DFT-r2SCAN gives Bi at the Σ13 (510)[001] STGB in bcc Mo (most stable site, one solute atom per 0.76 nm²) a nearest Mo neighbor distance of the Bi solute of 3.00 Å, a Bader charge of the Bi solute of -0.29 e and a Voronoi cell volume of the Bi solute of 20.7 Å³.